Computed values

1. aqueous [Cu(CH2N5)(OH)(H2O)3], square pyramidal, doublet, ligand bound by 1 ring N; ligand, in any protonation state: 5-aminotetrazolate: ωB97M-V/SMD//B3LYP-D4 with no outer waters WBI between Cu and the donor N atom in the ligand ring 0.24, Wiberg bond order of the Cu–hydroxide bond 0.34, minimum Cu–water Wiberg bond order 0.06, largest Wiberg index between copper and any aqua ligand 0.15
2. aqueous [Cu(C3H3NS)(H2O)3]⁺, distorted tetrahedral, singlet, ligand bound by 1 ring N; ligand, in any protonation state: thiazole: ωB97M-V/SMD//B3LYP-D4 with no outer waters WBI between Cu and the donor N atom in the ligand ring 0.22, minimum Cu–water Wiberg bond order 0.07, largest Wiberg index between copper and any aqua ligand 0.10